Calculated properties

Within HSE06 (on a learned potential's structures, which DFT didn't relax again where its forces were small, with any size correction from that potential's own relaxations, and in HSE06's lattice), tetragonal Sr4HfTi3O12 [I41/a, #88] (ion: O, by: vacancy, directions: 3) (remark: here with no correction for the supercell's size) is found to have an O vacancy migration barrier for 3D diffusion (HSE06) of 0.38 eV.
rhombohedral La2NiGeO6 [R-3, #148] (ion: O, by: vacancy, directions: 3) was studied in a search for hops corrected in HSE06 (with a learned potential, which alone relaxed some or all structures) (remark: here with no correction for the supercell's size), where its O vacancy migration barrier for 3D diffusion (HSE06) equals 0.74 eV.
orthorhombic La2UO6 [Fddd, #70] (ion: O, by: vacancy, directions: 3) was studied in a search for hops corrected in HSE06 (with a learned potential, which alone relaxed some or all structures) (remark: here with no correction for the supercell's size), where its O vacancy migration barrier for 3D diffusion (HSE06) equals 0.17 eV.
Within a search for hops corrected in HSE06 (with a learned potential, which alone relaxed some or all structures), rhombohedral PbNiO3 (lead nickelate) [R3c, #161] (ion: O, by: vacancy, directions: 3) (remark: here with no correction for the supercell's size) is found to have an O vacancy migration barrier for 3D diffusion (HSE06) of 0.93 eV.
Within HSE06 (on a learned potential's structures, which DFT didn't relax again where its forces were small, with any size correction from that potential's own relaxations, and in HSE06's lattice), h-BN-type magnesium oxide (ion: O, by: vacancy, directions: 3) (remark: here with no correction for the supercell's size) is found to have an O vacancy migration barrier for 3D diffusion (HSE06) of 1.75 eV.
Within a search for hops corrected in HSE06 (with a learned potential, which alone relaxed some or all structures), rhombohedral LaBiNiGeO6 [R3, #146] (ion: O, by: vacancy, directions: 3) (remark: here with no correction for the supercell's size) is found to have an O vacancy migration barrier for 3D diffusion (HSE06) of 0.47 eV.
Within a search for hops corrected in HSE06 (with a learned potential, which alone relaxed some or all structures), low-temperature orthorhombic La2NiO4 (remark: here with no correction for the supercell's size) is found to have an O vacancy migration barrier for 3D diffusion (HSE06) of 0.86 eV.
Within HSE06 (on a learned potential's structures, which DFT didn't relax again where its forces were small, with any size correction from that potential's own relaxations, and in HSE06's lattice), tetragonal Ba4ThHf3O12 [P4/mnc, #128] (ion: O, by: vacancy, directions: 3) (remark: here with no correction for the supercell's size) is found to have an O vacancy migration barrier for 3D diffusion (HSE06) of 0.99 eV.